| Compound | Symmetry | Case | Theory | Remark | Result |
|---|---|---|---|---|---|
| zinc blende CdTe | - | Os at the Cd position, net magnetization 2 μB (q = 0), 3 μB (q = -1) | HISS | the spin is unsure; a lower electronic state was found; such values missed their lab check | full width at half maximum of the emission band at 0 K for electron capture at charge 0 0.12 eV; 0 K emission peak width (FWHM) for capture of a VBM hole by the -1 charge state 0.11 eV |
| a-In–Ga–Zn–O with cation ratio In:Ga:Zn = 1:3:2 | - | O atom (bonded to 1 In, 1 Ga and 2 Zn; 3.84 Å from the defect) at an O vacancy (charge +2; the missing O was bonded to 2 In, 1 Ga and 1 Zn; nearest metals Zn at 2.2 Å, In at 2.3 Å, In at 2.3 Å, Ga at 2.9 Å and Ga at 3.2 Å) | r2SCAN meta-GGA | such values missed their lab check; a learned potential made the glass | ¹⁷O QCC (C_Q) -2.59 MHz; quadrupolar asymmetry parameter ηQ 0.64 |
| cleavage by aqueous H3PO4 of the Ge–N bond in a GeF3-NH2 cluster modeling the oxidized surface of germanium nitride | - | microsolvated by 3 extra waters, 1 mol/L etchant, associative route, not the most favorable path found | r2SCAN-D4/SMD//B3LYP-D4 | this method missed its lab check; rough, as a constrained structure stands in for a saddle | free energy of activation ΔG_act (25 °C, max. rise from reactants or any prior minimum) 90.2 kJ mol⁻¹ |
| amorphous oxide of Ga and Zn in the atomic ratio 1:1 | - | Zn atom (bonded to 6 O; 3.81 Å from the defect) at an O vacancy (charge 0; the missing O was bonded to 2 Ga and 2 Zn; nearest metals Ga at 1.2 Å, Ga at 1.6 Å, Zn at 2.4 Å, Zn at 2.4 Å and Zn at 3.4 Å) | r2SCAN meta-GGA | such values missed their lab check; a learned potential made the glass | ⁶⁷Zn quadrupolar coupling constant C_Q 15.3 MHz; quadrupolar asymmetry parameter ηQ 0.20 |
| α-cristobalite SiO2(101) slab with single (Q3) silanols at a coverage of 4.9 nm⁻² | - | V atom (in ClHO2V; bonded to 2 O and Cl, and to O of the surface) of the adsorbed product of the step O-VOCl2* + H2O → O-VOCl(OH)* + HCl (earlier: VOCl3 binds at O-H and loses Cl as HCl), surface coverage 0.61 nm⁻² | r2SCAN+rVV10 | the product may have lower forms | shortest V-O bond distance 1.57 angstrom; longest V–O bond length 1.76 angstrom; d(V–Cl) 2.16 angstrom; distance from adsorbate V to the bonded surface O atom 1.75 angstrom; perpendicular height above the outermost heavy atom of the adsorbate-free substrate 1.5 angstrom |
| cubic ZnSe | F-43m | Zn-site Cu at a perfect (undissociated) screw dislocation, b = 1/2⟨110⟩, line direction ⟨110⟩, lowest-energy core structure found, one defect per 16.0 Å of line | r2SCAN meta-GGA | not checked against measurements | ε(0/-1) − E_VBM,bulk at the core 0.66 eV; charge transition level ε(0/-1) in the bulk, relative to the VBM 0.48 eV |
| cubic Y2O3 | Ia-3 | complex of Al at the Y position and Hf at the Y position, charge state +1, C1 symmetry | RPBE at r2SCAN's lattice | the structure may be metastable in r2SCAN | average Al–O bond length over 3 bonds to the defect Al 1.844 angstrom |
| a-In–Ga–Zn–O with cation ratio In:Ga:Zn = 3:1:1 | - | Ga atom (bonded to 5 O; to 4 O without the defect; 3.60 Å from the defect) at an O vacancy with one H 2.8 Å away (charge -1; as H on metal; the missing O was bonded to 3 In; the metals nearest to the vacant site are In at 1.6 Å, In at 1.8 Å, In at 2.3 Å, In at 3.2 Å and Ga at 3.6 Å) | LAK on r2SCAN geometries | such values missed their lab check; a learned potential made the glass; it may ionize in a larger cell; metals trap two of the electrons, and in HSE06 such forms are almost never as stable as charge +1 | ⁷¹Ga quadrupole coupling constant (C_Q) -8.3 MHz |
| IrO2 | P42/mnm | Pd migration by the interstitial mechanism | PBEsol on r2SCAN geometries | not checked against measurements | diffusion barrier along [001] 0.13 eV; barrier to long-range 3D migration 2.01 eV; highest saddle-point energy along the Pd diffusion path relative to bulk Pd 5.50 eV |
| a-In–Ga–Zn–O with cation ratio In:Ga:Zn = 2:1:3 | - | O atom (bonded to 2 In and 1 Zn; to 2 In and 2 Zn without the defect; 1.66 Å from the defect) at an O vacancy (charge +2; the missing O was bonded to 3 In and 1 Zn; nearest metals In at 2.2 Å, Zn at 2.4 Å, In at 2.4 Å, In at 2.5 Å and Zn at 2.8 Å) | HSE06 on r2SCAN geometries | such values missed their lab check; a learned potential made the glass | ¹⁷O QCC (C_Q) 5.51 MHz |
| Pb-doped Sr5Ti4O13 (Ruddlesden-Popper phase, 1 Sr replaced per 2 formula units) | - | stress-free, space group P1, the ideal Ruddlesden-Popper cell's axes a ≤ b, single domain at 0 K and fixed strain | DFT-LDA | the same calculation in r2SCAN+rVV10 missed its lab check; functionals disagree over twofold along one direction; the cell is polar, so this may be a frozen ferroelectric's response | Tr(ε_static)/3 193; a-axis static dielectric constant 293; static dielectric constant along b 222; static permittivity parallel to the c axis 64.2 |
| adlayer of atomic F on Al-terminated D023-ZrAl3(110) | - | lateral cell area: 1.47 nm² | r2SCAN+rVV10//rev-vdW-DF2 | not checked against measurements | average formation energy per adsorbate at a coverage of 0.7 nm⁻², relative to gas-phase F2 -4.82 eV; average formation energy per adsorbate at a coverage of 2.0 nm⁻², relative to gas-phase F2 -4.83 eV |
| amorphous Ga-Zn oxide (Ga:Zn = 1:2) | - | mean spectrum of 8 random O atoms, defect-free, quenched sample 1, 1 eV broadening, energy scale calibrated to ZnO's measured peak | r2SCAN with half a core hole | such values missed their lab check; a learned potential made the glass | O K-edge absorption onset at a cross section of 0.25 Mb 532.47 eV; center of gravity of the O K-edge absorption from 528 to 548 eV 539.06 eV; energy of the sole O K-edge XANES peak 536.7 eV |
| Si-N cleavage reaction in the SiN_x wet etch by aqueous H3PO4 (model cluster SiF3-NHSiF3) | - | associative pathway, 3 additional explicit waters, etchant concentration 1 mol/L | r2SCAN-D4/SMD//B3LYP-D4 | this method missed its lab check | G_rel of the reactant complex (RC) at 25 °C, with the infinitely separated reactants set to zero 18.5 kJ mol⁻¹; ΔG(separated reactants → TS1) for Si-O formation with 2 H transfers at 25 °C 20.5 kJ mol⁻¹; ΔG(INT1, adduct) at 25 °C relative to separated reactants -23.1 kJ mol⁻¹; G(TS2) − ΣG(isolated reactants) for the Si–O bond-forming step at 25 °C 14.3 kJ mol⁻¹; ΔG(IM2) relative to isolated reactants (adduct, T = 25 °C) 5.3 kJ mol⁻¹; Gibbs energy ΔG of transition state 3 (hydrogen transfer step) with respect to infinitely separated reactants at 25 °C 14.8 kJ mol⁻¹ |
| reaction Ru(CH2CHCH2)2(cod)* → Ru(CH2CHCH2)2* + cod* on Ru(0001) precovered with 10.1 H per nm² | - | 1.59 nm² cell, cod: 1,5-cyclooctadiene | r2SCAN+rVV10//rev-vdW-DF2 | the same calculation in rev-vdW-DF2 missed its lab check on clean surfaces' barriers; the search may have missed a lower arrangement of the layer; DFT didn't follow the whole path | forward barrier Ea,fwd, referenced to the adsorbed reactant 1.65 eV; transition-state energy referenced to the vapor-phase reactant 0.02 eV |
| bare WC(0001), ending in W | - | ordered monolayer of the carboxylic acid C7H6O2 (R-COOH → RCOO* + ½ H2, R = phenyl), packing density 4.55 molecules/nm², 2 per supercell | BEEF-vdW on rev-vdW-DF2 geometries | this kind of calculation missed its lab check; such changes were mostly too negative | work function shift ΔΦ on coating -1.78 eV |
| cubic MgZn3Se4 | P-43m | As at the Se position, ordered alloy | HSE06 hybrid DFT | a further charge may be stable; not checked against measurements | minimum stable charge q_min -1 e |
| (110) CuCl | - | top Cu atom (originally bonded to 3 Cl) carrying 1 SCH3 (the surface has 1 Cl fewer), A = 1.60 nm² per surface cell | r2SCAN+rVV10 | the whole slab distorted, so it may not be the real surface | QTAIM charge of the Cu atom 0.56 e; Σq_Bader over the ligands -0.34 e; outward shift of the Cu atom 0.15 angstrom; shortest Cu–surface bond length 2.24 angstrom; number of bonds anchoring the copper atom to the surface that remain 2 |
| surface reaction SiHCl3* → SiHCl2* + Cl* over CoSi(100) (Co/Si termination) at an iPr-amd coverage of 1.3 per nm² | - | 1.56 nm² cell, iPr-amd: N,N'-diisopropylacetamidinate | optB88-vdW//rev-vdW-DF2 | the same calculation in rev-vdW-DF2 missed its lab check on clean surfaces' barriers; any barrier to entering the layer is left out; the saddle is mainly another motion than the bond's breaking | transition-state energy referenced to the vapor-phase reactant -0.45 eV |
| Al on Si's site near the interface of Si3N4 on the polar faces of Al0.25Ga0.75N | - | 2.6 Å into the amorphous Si3N4 from interface 1, the metal face, (0001), of Al0.25Ga0.75N against Si3N4, at a site bonded to 4 N | TASK | one site in one model; one charge is only metastable; the glass itself may hold the carrier; involves a charge at which the stack's own anions bond to each other; the defect moves or rebonds away from this site; not converged with the cell's size; the same calculation in HSE06 missed its lab check | (+2/+1) charge transition level above the VBM of Al0.25Ga0.75N 0.65 eV; (+1/0) charge transition level above the VBM of Al0.25Ga0.75N 0.38 eV; (+1/-1) charge transition level above the VBM of Al0.25Ga0.75N 0.43 eV |
| antimony interstitial in amorphous Ru72B28 | - | atom relaxed after insertion at the largest voids, unweighted mean over sites | PBEsol on r2SCAN geometries | not checked against measurements; a learned potential made the glass | incorporation energy with respect to bulk Sb 1.16 eV |
| InGaAs2 | - | recoiling As atom, CuAu-ordered zinc blende structure, bonded to 2 Ga and 2 In, 144-atom cell at 0 K, kicked about 3° off [1-11], 5° from pointing at a bonded neighbour, on a line that passes 0.2 Å from the Ga atom 2.5 Å ahead, one trajectory after a recoil of 9.95 eV | PBEsol on r2SCAN geometries | not checked against measurements | trajectory's peak potential energy above that of the defect-free crystal 6.93 eV |
| m-HfO2 | - | complex of Mg at the Hf position and Ti at the Hf position, charge -1, spin 1/2, about C1 symmetry, nucleus: Hf with 7 O at 2.03 to 2.23 Å, 2.17 Å from the atom with the most spin | PBEsol on HSE06 geometries | this charge is never the stable one; the isotropic part lacks core polarization | isotropic component of the ¹⁷⁷Hf hyperfine tensor -14.8 MHz; axial part (A∥ − A_iso)/2 of the ¹⁷⁷Hf hyperfine tensor -0.50 MHz |
| second transition state in the aqueous cleavage of the Ge-N bond of GeF3-NHGe(OH)3 (a cluster model of the oxidised surface of a nitride of Ge) by HF with H3O⁺ | - | 3 further explicit waters, etchant at 1 mol/L, its parts already together, associative path; at this point: 3 H transfers | B3LYP-D4/C-PCM | - | distance between the central Ge and the leaving N 1.871 angstrom; absolute value of the imaginary frequency 459 cm^-1 |